Computed values

Crystal & Case & Functional & Remark & ¹⁷O QCC (C_Q) [MHz] & EFG asymmetry parameter η \\
\hline
low-density a-InGaZnO4 model with ρ = 5.24 g·cm⁻³ & O atom (of a hydroxyl; neighbours Ga at 1.93 Å (which has 4 O), In at 2.36 Å (6 O), Zn at 2.44 Å (5 O); H at 0.967 Å; 0.97 Å from the defect) at interstitial H (charge +1; as a hydroxyl; nearest metals Ga at 2.5 Å, Zn at 2.7 Å, In at 2.9 Å, Ga at 3.0 Å and In at 3.0 Å) & HSE06 on r²SCAN geometries & such values missed their lab check; a learned potential made the glass & -6.74 & 0.30 \\